Computed values

## (0001) surface of α-Al2O3, hydroxylated with 15.3 bridging OH per nm², reaction O-GaEt2* + H2O → O-GaEt(OH)* + C2H6 (co-reactant's ligand exchange; following O-H* + GaEt3 → O-GaEt2* + C2H6; the grafted Ga is bonded to one O and one OH of the surface), periodic cell with a 1.37 nm² cross section
r2SCAN+rVV10 results
H-C distance at the transition state (a bond that the reaction forms): 1.43 Å
Ga-O distance at the transition state (a bond that the reaction forms): 2.04 Å
O-H distance at the transition state (a bond that the reaction breaks): 1.24 Å
Ga-C distance at the transition state (a bond that the reaction breaks): 2.27 Å
lower bound on the transition state's imaginary frequency: 1262 cm-1

## Ge(100)-(2×1) with 0.5 ML SH and 0.5 ML H, one of each per dimer, every SH on the same side of the dimer row, reaction S-H* + ZnEt2 → S-ZnEt* + C2H6 (first ligand exchange), 1.28 nm² slab cell
r2SCAN+rVV10 results
H-C distance at the transition state (a bond that the reaction forms): 1.57 Å
Zn-S distance at the transition state (a bond that the reaction forms): 2.83 Å
S-H distance at the transition state (a bond that the reaction breaks): 1.60 Å
Zn-C distance at the transition state (a bond that the reaction breaks): 2.08 Å
lower bound on the transition state's imaginary frequency: 920 cm-1

## α-cristobalite SiO2(101) with 4.9 single silanols per nm², reaction O-AlMeCl* + H2 → O-AlHCl* + CH4 (co-reactant's ligand exchange; following O-H* + AlMe2Cl → O-AlMeCl* + CH4; the grafted Al is bonded to one O and one OH of the surface), 1.63 nm² cell
r2SCAN+rVV10 results
H-C distance at the transition state (a bond that the reaction forms): 1.38 Å
Al-H distance at the transition state (a bond that the reaction forms): 1.73 Å
H-H distance at the transition state (a bond that the reaction breaks): 1.14 Å
Al-C distance at the transition state (a bond that the reaction breaks): 2.17 Å
lower bound on the transition state's imaginary frequency: 1266 cm-1

## diamond(111) that is otherwise H-covered, reaction NH2* → NH* + H* (decomposition of an adsorbed fragment; the group's H moves to a surface C atom that is two bonds from its site) at two neighbouring top atoms (C-NH2 and bare C), periodic cell with a 0.88 nm² cross section
r2SCAN+rVV10 results
H-C distance at the transition state (a bond that the reaction forms): 1.41 Å
N-H distance at the transition state (a bond that the reaction breaks): 1.42 Å
lower bound on the transition state's imaginary frequency: 2098 cm-1